Compound  Symmetry  Case  Functional  Result
BaMoP<sub>2</sub>O<sub>8</sub>  C2/m  (11-2) surface plane, on: anion  r²SCAN+U  E<sub>ads</sub>(H) on an anion -0.76 eV
Zr<sub>3</sub>Te<sub>8</sub>O<sub>22</sub>  P-1  -  HSE  calculated electronic band gap 2.86 eV
AlLi<sub>3</sub>Cs<sub>4</sub>As<sub>2</sub>Te<sub>2</sub>  Pccm  -  r²SCAN+rVV10  total magnetic moment per atom 0.00 μ_B/atom
ZnPb<sub>2</sub>TeO<sub>6</sub>  Fm-3m  -  HSE  calculated E<sub>g</sub> (direct) 3.28 eV; ρ 9.11 g cm⁻³
AgZnGaSe3  Cm  neutral Se vacancy, Se-rich  r²SCAN+rVV10  formation energy 1.87 eV
Tc<sub>2</sub>Mo<sub>2</sub>C<sub>3</sub>  P6<sub>3</sub>/mmc  -  r²SCAN  ρ 9.34 g cm⁻³; formation energy with respect to competing phases 22 meV/atom; cohesive energy 6.77 eV per atom; electronic DOS g(E<sub>F</sub>) 0.32 per eV per atom
Na3VSe4  P-421c  -  HSE  calculated electronic band gap 1.47 eV
Al<sub>4</sub>GaIn<sub>3</sub>As<sub>8</sub>  P-4  -  HSE  calculated electronic band gap 1.68 eV